Computed values

Within PBEsol on HSE06 geometries, Ti substituting for Hf next to Mg substituting for Hf in ordered Hf<sub>0.5</sub>Zr<sub>0.5</sub>O<sub>2</sub> in Pc (polar orthorhombic phase, Hf and Zr in alternate (001) planes, charge -1, spin 1/2, about C1 symmetry, nucleus: Ti with 7 O at 1.78 to 2.57 Å, part of the defect, 3.8 Å from the atom with the most spin) (remark: not checked against measurements; this charge is never the stable one) is found to have a C<sub>Q</sub>(⁴⁷Ti) of -32.0 MHz.